DFT results

HSE06 ΔSCF on r²SCAN+rVV10 geometries gives a C atom (in C7H9Mn; bonded to 3 C and Mn) of the adsorbed product of the step Si-H* + Mn(EtCp)2 → Si-Mn(EtCp)* + EtCpH on Si(100)-(2×1) with the dangling bond of every dimer atom saturated by one H (0.85 nm⁻² coverage) (remark: its lab check passed, but had no case like this; the product may have lower forms) a C 1s core-level binding energy (CLBE, from the surface's pre-adsorption vacuum level, aligned to one measured peak) of 289.63 eV.
rev-vdW-DF2 gives IrCp(CO)2 adsorbed on Ir(211) precovered with 7.7 CO per nm² (periodic surface cell of 1.82 square nanometres) (remark: this method missed its lab check on clean surfaces; an adsorbate's ring lies on the surface, and has nearly left its metal; an adsorbed state may be short-lived; a pose with a barely broken bond is lower; it may split as it lands) a change in adsorbate binding energy from the clean surface (positive = weakened, negative = strengthened) of 1.97 eV.